Calculated properties

Crystal & Symmetry & System & Theory & Pair separation r(F–O) for the most stable structure identified [Å] \\
\hline
Ru & P63/mmc & F-O pair (F off-centre on a vacant Ru site and interstitial O), 96-site supercell & r²SCAN & 2.15 \\